DFT results

formula & system & theory & remark & result \\
\hline
bare W(110) surface & reaction Mo(CO)6 → Mo(CO)5* + CO* at a full inhibitor layer of benzenethiol (bound by PhSH → C6H5* + S* + ½ H2; 2.0 per nm²), less one molecule per cell,, surface cell area 1.48 nm², p = 10 Pa & transition-state theory on r2SCAN+rVV10 & not checked against measurements; an upper limit; other bonds change too; with estimated vibrations & log10 of net reaction events per site per second at 150 °C, disregarding competing reactions 4.2; log10 of net reaction events per site per second at 250 °C, disregarding competing reactions 4.2; log10 of net reaction events per site per second at 350 °C, disregarding competing reactions 4.1 \\
amorphous SiO2 with 4.1 OH per nm² & reaction [C11H19O2]* + MoCl5 → Cl* + [C11H19O2]MoCl4* at a full inhibitor layer of 2,2,6,6-tetramethyl-3,5-heptanedione (enol) (bound by Hthd + OH* → C11H19O2* + H2O; 1.4 per nm²), less one molecule per cell,, 1.45 nm² cell, gas at 10 Pa & transition-state theory on HSE06-D3(BJ)//r2SCAN+rVV10 & not checked against measurements; from a constrained structure, not a true saddle; one patch of a glass that a learned potential made; the final products' energy is unknown; the slab has a lower form; with estimated vibrations & log10 of net reaction events per site per second at 250 °C, disregarding competing reactions -30.7; log10 of net reaction events per site per second at 400 °C, disregarding competing reactions -24.0; log10 of net reaction events per site per second at 550 °C, disregarding competing reactions -19.7 \\
bare TiN(100) & reaction [C5H9O2]* + MoCl5 → Cl* + [C5H9O2]MoCl4* at a full inhibitor layer of pivalic acid (bound by tBuCOOH → C5H9O2* + ½ H2; 3.9 per nm²), 1.78 nm² cell, gas at 10 Pa & transition-state theory on r2SCAN+rVV10 & not checked against measurements; each molecule is taken to wait as the bound ion; from a constrained structure, not a true saddle; the adsorbed precursor is ionized, so this holds only at about one per cell; the final products' energy is unknown; the reference layer relaxed to a lower form; with estimated vibrations & log10 of net reaction events per site per second at 250 °C, disregarding competing reactions -23.7; log10 of net reaction events per site per second at 400 °C, disregarding competing reactions -17.6; log10 of net reaction events per site per second at 550 °C, disregarding competing reactions -14.8 \\
Si(100)-(2×1) with H-Si-Si-H surface dimers (one H per dimer atom) & reaction [C4H9O3P]H* + Ru(EtCp)2 → [C4H9O3P]Ru(EtCp)* + EtCpH (Ru(EtCp)2 = bis(ethylcyclopentadienyl)ruthenium) at a full inhibitor layer of butylphosphonic acid (bound by BuPO3H2 + H* → PC4H10O3* + H2; 5.1 per nm²), less one molecule per cell,, surface cell area 1.18 nm², p = 10 Pa & transition-state theory on r2SCAN+rVV10 & not checked against measurements; a higher saddle may lie on the way; with estimated vibrations & log10 of net reaction events per site per second at 150 °C, disregarding competing reactions -42.9; log10 of net reaction events per site per second at 250 °C, disregarding competing reactions -35.3; log10 of net reaction events per site per second at 350 °C, disregarding competing reactions -30.1 \\
amorphous MoO3 with 4.1 OH per nm² (a model of molybdenum's native oxide) & reaction [C6H6N]* + MoCl5 → Cl* + [C6H6N]MoCl4 at a full inhibitor layer of aniline (bound by aniline + OH* → C6H6N* + H2O; 2.7 per nm²), 1.46 nm² cell, gas at 10 Pa & transition-state theory on rev-vdW-DF2//r2SCAN+rVV10 & not checked against measurements; a structure isn't fully relaxed; from a constrained structure, not a true saddle; one patch of a glass that a learned potential made; with estimated vibrations & log10 of net reaction events per site per second at 250 °C, disregarding competing reactions -5.3; log10 of net reaction events per site per second at 400 °C, disregarding competing reactions -4.2; log10 of net reaction events per site per second at 550 °C, disregarding competing reactions -3.5 \\
a-HfO$_{2}$ slab with 6.7 surface OH per nm² & reaction O-[C6H11]* + HfCp(NMe2)3 → O-Hf(C5H5)(NMe2)2* + [C6H11]NMe2 (HfCp(NMe2)3 = (cyclopentadienyl)tris(dimethylamido)hafnium) at a full inhibitor layer of 3-hexyne (bound by hexyne + H* → C6H11*; 2.5 per nm²), surface cell area 1.19 nm², p = 10 Pa & transition-state theory on rev-vdW-DF2//r2SCAN+rVV10 & not checked against measurements; a higher saddle may lie on the way; an unconfirmed saddle; one patch of a glass that a learned potential made; the separated products may be too high; with estimated vibrations & log10 of net reaction events per site per second at 150 °C, disregarding competing reactions -29.5; log10 of net reaction events per site per second at 250 °C, disregarding competing reactions -25.2; log10 of net reaction events per site per second at 350 °C, disregarding competing reactions -22.3 \\
bare Mo(110) surface & reaction BuCN → C5H8N* + H* (by C-H scission; BuCN = pentanenitrile), surface cell area 1.12 nm², p = 10 Pa & transition-state theory on r2SCAN+rVV10 & this method missed its lab check on sticking probabilities; assumes that the H is carried off & log10 of net reaction events per site per second at 150 °C, disregarding competing reactions 4.2; log10 of net reaction events per site per second at 250 °C, disregarding competing reactions 4.4; log10 of net reaction events per site per second at 350 °C, disregarding competing reactions 4.4; log10 of net reaction events per site per second at 450 °C, disregarding competing reactions 4.3 \\
a-Si$_{3}$N$_{4}$ with an areal density of 4.3 per nm² for NH$_{2}$ and 4.3 per nm² for NH & reaction Mo(CO)6 → Mo(CO)5* + CO at a full inhibitor layer of methanesulfonic acid (bound by MeSO3H + NH2* → CH3SO3* + NH3; 3.4 per nm²), less one molecule per cell,, surface cell area 1.16 nm², p = 10 Pa & transition-state theory on r2SCAN+rVV10 & not checked against measurements; its edge-sharing tetrahedra may be unusually reactive; one patch of a glass that a learned potential made; the slab has a lower form; with estimated vibrations & log10 of net reaction events per site per second at 150 °C, disregarding competing reactions -11.1; log10 of net reaction events per site per second at 250 °C, disregarding competing reactions -9.0; log10 of net reaction events per site per second at 350 °C, disregarding competing reactions -7.6 \\
hydroxylated monoclinic ZrO2(-111), with 4.5 bridging OH per nm² & reaction O-H* + MoCl5 → O-MoCl4* + HCl at a full inhibitor layer of butylphosphonic acid (bound by BuPO3H2 + OH* → PC4H10O3* + H2O; 4.5 per nm²), less one molecule per cell,, 1.33 nm² cell, gas at 10 Pa & transition-state theory on r2SCAN+rVV10 & not checked against measurements; a surface atom is drawn up, over an unknown barrier; an unconfirmed saddle; other bonds change too; the reference layer relaxed to a lower form; the separated products may be too high; with estimated vibrations & log10 of net reaction events per site per second at 250 °C, disregarding competing reactions -8.3; log10 of net reaction events per site per second at 400 °C, disregarding competing reactions -6.6; log10 of net reaction events per site per second at 550 °C, disregarding competing reactions -5.4 \\
bare Ru(0001) surface & reaction MoO2Cl2 → MoOCl2* + O* at a full inhibitor layer of ethanol (bound by EtOH → C2H5O* + ½ H2; 5.7 per nm²), less one molecule per cell,, surface cell area 1.57 nm², p = 10 Pa & transition-state theory on rev-vdW-DF2//r2SCAN+rVV10 & not checked against measurements; from a constrained structure, not a true saddle; its electronic state is in doubt; the adsorbed precursor is ionized, so this holds only at about one per cell; the inhibitors move aside, over an unknown barrier; the rate leaves out the wait in a deeper state, so may be far too fast; the top may be a constrained point on the way into the layer; with estimated vibrations & log10 of net reaction events per site per second at 250 °C, disregarding competing reactions 3.5; log10 of net reaction events per site per second at 400 °C, disregarding competing reactions 2.6; log10 of net reaction events per site per second at 550 °C, disregarding competing reactions 0.3 \\
a-Al$_{2}$O$_{3}$ slab with 7.2 surface OH per nm² & reaction O-H* + Mo(NtBu)2(NMe2)2 → O-Mo(NtBu)2(NMe2)* + HNMe2 (Mo(NtBu)2(NMe2)2 = bis(tert-butylimido)bis(dimethylamido)molybdenum) at a full inhibitor layer of ethanol (bound by EtOH + OH* → C2H5O* + H2O; 5.4 per nm²), less one molecule per cell,, surface cell area 1.11 nm², p = 10 Pa & transition-state theory on HSE06-D3(BJ)//r2SCAN+rVV10 & not checked against measurements; crowded by its periodic images; from a constrained structure, not a true saddle; one patch of a glass that a learned potential made; the slab has a lower form; the top may be a constrained point on the way into the layer; with estimated vibrations & log10 of net reaction events per site per second at 150 °C, disregarding competing reactions -24.3; log10 of net reaction events per site per second at 250 °C, disregarding competing reactions -21.2; log10 of net reaction events per site per second at 350 °C, disregarding competing reactions -19.0 \\
a-TiO$_{2}$ slab with 4.1 surface OH per nm² & reaction [C6H6N]* + TiCl4 → Cl* + [C6H6N]TiCl3 at a full inhibitor layer of aniline (bound by aniline + OH* → C6H6N* + H2O; 2.7 per nm²), less one molecule per cell,, surface cell area 1.46 nm², p = 10 Pa & transition-state theory on optB88-vdW//r2SCAN+rVV10 & not checked against measurements; from a constrained structure, not a true saddle; in the adsorbed product the ligand only bridges to the surface; one patch of a glass that a learned potential made; the products lie above the transition state; with estimated vibrations & log10 of net reaction events per site per second at 150 °C, disregarding competing reactions -5.8; log10 of net reaction events per site per second at 250 °C, disregarding competing reactions -1.1; log10 of net reaction events per site per second at 350 °C, disregarding competing reactions 2.0 \\
bare Cu(111) surface & reaction Zr(NMe2)4 → Zr(NMe2)3* + NMe2* (Zr(NMe2)4 = tetrakis(dimethylamido)zirconium) at a full inhibitor layer of acetic acid (bound by AcOH → C2H3O2* + ½ H2; 6.7 per nm²), less one molecule per cell,, surface cell area 1.48 nm², p = 10 Pa & transition-state theory on rev-vdW-DF2//r2SCAN+rVV10 & not checked against measurements; a higher saddle may lie on the way; the inhibitors move aside, over an unknown barrier; the product can fall back, so it assumes a further step that takes 1 s; the top may be a constrained point on the way into the layer; with estimated vibrations & log10 of net reaction events per site per second at 150 °C, disregarding competing reactions -7.6; log10 of net reaction events per site per second at 250 °C, disregarding competing reactions -9.5; log10 of net reaction events per site per second at 350 °C, disregarding competing reactions -10.7 \\
AlN(0001), with NH2 on three in four of the top Al atoms and NH3 on the rest, carrying the product of N-H* + Mo(NtBu)2(NMe2)2 → N-Mo(NtBu)2(NMe2)* + HNMe2 & reaction Mo(NtBu)2(NMe2)* + H2 → MoH(NtBu)2* + HNMe2, surface cell area 1.00 nm², p = 10 Pa & transition-state theory on rev-vdW-DF2//r2SCAN+rVV10 & not checked against measurements; the adsorbed and transition states count from slightly different forms of the surface; the polar slab has an unscreened field; the precursor's own reaction is doubtful; the reference surface relaxed to a lower form & log10 of net reaction events per site per second at 150 °C, disregarding competing reactions -17.4; log10 of net reaction events per site per second at 250 °C, disregarding competing reactions -13.5; log10 of net reaction events per site per second at 350 °C, disregarding competing reactions -11.0; log10 of net reaction events per site per second at 450 °C, disregarding competing reactions -9.1 \\
Cu$_{2}$O(100) with 5.6 bridging OH/nm² (model of native copper oxide) & reaction Ru(tmm)(CO)3 → Ru(tmm)(CO)2* + CO (Ru(tmm)(CO)3 = tricarbonyl(trimethylenemethane)ruthenium) at a full inhibitor layer of acetic acid (bound by AcOH + OH* → C2H3O2* + H2O; 5.6 per nm²), less one molecule per cell,, surface cell area 1.43 nm², p = 10 Pa & transition-state theory on rev-vdW-DF2//r2SCAN+rVV10 & not checked against measurements; with estimated vibrations & log10 of net reaction events per site per second at 150 °C, disregarding competing reactions -26.2; log10 of net reaction events per site per second at 250 °C, disregarding competing reactions -21.4; log10 of net reaction events per site per second at 350 °C, disregarding competing reactions -18.2 \\
amorphous WO$_{3}$ surface bearing 4.1 OH groups per square nanometer, a model of the native oxide on W metal & reaction Ru(tmm)(CO)3 → Ru(tmm)(CO)2* + CO (Ru(tmm)(CO)3 = tricarbonyl(trimethylenemethane)ruthenium), surface cell area 1.46 nm², p = 10 Pa & transition-state theory on rev-vdW-DF2//r2SCAN+rVV10 & this method missed its lab check on sticking probabilities; one patch of a glass that a learned potential made; with estimated vibrations & log10 of net reaction events per site per second at 150 °C, disregarding competing reactions -13.7; log10 of net reaction events per site per second at 250 °C, disregarding competing reactions -11.2; log10 of net reaction events per site per second at 350 °C, disregarding competing reactions -9.5; log10 of net reaction events per site per second at 450 °C, disregarding competing reactions -8.2 \\